DFT results

Crystal & Case & Theory & Result \\
\hline
CsAgF$_3$ perovskite & - & DFT (LDA) & DOS near E$_F$ (about ±0.2 eV) 0.232 states/eV per atom \\
yuanjiangite (AuSn) & (10-10) in-plane biaxial strain of +3% & SCAN & DOS near E$_F$ (about ±0.2 eV) 0.331 states/eV per atom; mean Fermi speed 11.25 10⁵ m/s \\